First-principles data

P63/mmc Mg(0001) on Pm-3m CoGa(110); r²SCAN+rVV10; work of separation 2.24 J/m²; shortest distance across 2.56 Å; contact potential -1.12 eV